PBE gives a neutral Ru vacancy defect (v_Ru) (next to 8 Al and 2 Co) in Ru2CoCuAl8 (#123) (24-atom cell, from the pure elements) a formation enthalpy of 2.47 eV.
PET-OMat-S (machine-learned potential) predicts that a neutral Ga-on-Al antisite (Ga_Al) (next to 1 As and 3 Sb) in GaAl2As2Sb (#156) (24-atom cell, from the pure elements) has a formation enthalpy of 0.06 eV.
PET-OMAD-S (machine-learned potential) predicts that a neutral Zr vacancy defect (v_Zr) (site 3 of 4) in HfZr7N8 (#12) (32-atom cell, from the pure elements) has a formation enthalpy of 3.34 eV.
MACE-MPA-0 (machine-learned potential) predicts that a neutral Cu vacancy defect (v_Cu) in Cu2GaAlO4 (#164) (32-atom cell, from the pure elements) has a formation enthalpy of 0.70 eV.
rVV10 gives a neutral W-on-S antisite (W_S) (next to 1 Mo and 2 W) in TaWMo2S8 (#25) (24-atom cell, from the pure elements) a formation enthalpy of 5.02 eV.
RPBE predicts that a neutral O vacancy defect (v_O) in corundum-type Ga2O3 (40-atom cell, Ga-rich) (remark: doubtful: it includes the strain energy of another functional's geometry) has a formation enthalpy of 1.34 eV.
MACE-MPA-0+D3(BJ) (machine-learned potential) predicts that a neutral S vacancy defect (v_S) (site 3 of 3) in W2S3Te (#156) (24-atom cell, from the pure elements) has a formation enthalpy of 3.61 eV.
PBE gives a neutral N vacancy defect (v_N) (next to 3 Hf and 3 Ti) in TiHfCN (#160) (32-atom cell, from the pure elements) (remark: doubtful: it includes the strain energy of another functional's geometry) a formation enthalpy of 2.83 eV.
PBE gives a neutral N-on-Ge antisite (N_Ge) in Ge3Si3N8 (#174) (28-atom cell, from the pure elements) (remark: doubtful: it includes the strain energy of another functional's geometry) a formation enthalpy of 6.89 eV.
SevenNet-l3i5 (machine-learned potential) predicts that a neutral O vacancy defect (v_O) (site 1 of 3) in GeSi3O8 (#12) (36-atom cell, from the pure elements) has a formation enthalpy of 5.09 eV.
PBEsol predicts that a neutral Pt vacancy defect (v_Pt) in PtCuAl2 (#123) (32-atom cell, from the pure elements) has a formation enthalpy of 1.98 eV.
PBE predicts that a neutral Zn-on-Na antisite (Zn_Na) (9-fold site) in Na2Zn2AsSb (#99) (24-atom cell, from the pure elements) (remark: doubtful: it includes the strain energy of another functional's geometry) has a formation enthalpy of 1.70 eV.
MACE-MPA-0 (machine-learned potential) gives a neutral Hf vacancy defect (v_Hf) in HfRu (#65) (under -2% of biaxial strain in the (110) plane, 32-atom cell, Ru-rich) a formation enthalpy of 1.79 eV.
LDA predicts that a neutral S vacancy (site 1 of 3) in ZrSnS3Se (P3m1) (24-atom cell, from the pure elements) (remark: doubtful: it includes the strain energy of another functional's geometry) has a formation enthalpy of 1.93 eV.
PBEsol gives a neutral vanadium-on-Nb antisite (site 2 of 2) in Nb4VSe8 (#194) (26-atom cell, from the pure elements) a formation enthalpy of 0.74 eV.
PBEsol+D3(BJ) predicts that a neutral Te vacancy defect (v_Te) in Zn2SeTe (#115) (32-atom cell, from the pure elements) (remark: doubtful: it includes the strain energy of another functional's geometry) has a formation enthalpy of 3.13 eV.
rev-vdW-DF2 predicts that the neutral Li interstitial (Li_i) in rhombohedral graphite (C) (#166) (under -0.75% of biaxial strain in the (0001) plane, 32-atom cell, from the pure elements) has a formation enthalpy of 0.09 eV.
PET-OMat-S (machine-learned potential) predicts that a neutral Ga-on-Se antisite (site 5 of 6) in a sheet of In5GaSe6 (36-atom cell, from the pure elements) has a formation enthalpy of 2.79 eV.
PBE predicts that a neutral Ru-on-Ge antisite in Ru4GeSi3 (R3) (32-atom cell, from the pure elements) has a formation enthalpy of 2.06 eV.
PBE predicts that a neutral Te vacancy in trigonal Te (P3121) (27-atom cell, from the pure elements) (remark: doubtful: it includes the strain energy of another functional's geometry) has a formation enthalpy of 0.29 eV. When Te (P3121) is measured, the vacancy formation energy is 0.8 eV (single crystal, approximate, from quenched-in acceptor concentration attributed to vacancies, quenching).
PBEsol predicts that a neutral Ni vacancy in CoNiCu (I4mm) (27-atom cell, from the pure elements) has a formation enthalpy of 1.80 eV.
r²SCAN predicts that a neutral Ni-on-Sb antisite (Ni_Sb) in half-Heusler YNiSb (24-atom cell, from the pure elements) has a formation enthalpy of 4.04 eV.
r²SCAN predicts that a neutral C vacancy (next to 5 Nb and 1 Ti) in TiTaNb2C4 (P4mm) (32-atom cell, from the pure elements) has a formation enthalpy of 0.71 eV.
PBEsol predicts that a neutral Hf vacancy in HfZrSi2 (Pmn21) (32-atom cell, from the pure elements) has a formation enthalpy of 3.84 eV.